DFT results

crystal, space group, theory, result
TiW₇, "R3̄m, #166", r²SCAN, average Bader charge of Ti 1.24 e; average Bader charge of W -0.18 e
Al₃CuMn₂, "Cmmm, #65", r²SCAN, average Bader charge of Mn -0.52 e; average Bader charge of Cu -1.14 e; average Bader charge of Al 0.73 e
Zn2AsCl, I-42d, r²SCAN, average Bader charge of Zn 0.73 e; average Bader charge of As -0.78 e; average Bader charge of Cl -0.68 e
La3MgPd8, R3m, r²SCAN, average Bader charge of La 1.43 e; average Bader charge of Mg 1.39 e; average Bader charge of Pd -0.71 e
gold(II) sulfate (AuSO₄), "C2/c, #15", r²SCAN, average Bader charge of Au 1.11 e; average Bader charge of S 4.04 e; average Bader charge of O -1.29 e
Mn₃O₈Sr₂, "C2/m, #12", r²SCAN+U, average Bader charge of Sr 1.64 e; average Bader charge of Mn 1.99 e; average Bader charge of O -1.16 e
Ga₂InLa₈, "Immm, #71", r²SCAN, average Bader charge of La 0.63 e; average Bader charge of In -1.69 e; average Bader charge of Ga -1.67 e
SmTl, P4/mmm, r²SCAN, average Bader charge of Sm 1.25 e; average Bader charge of Tl -1.25 e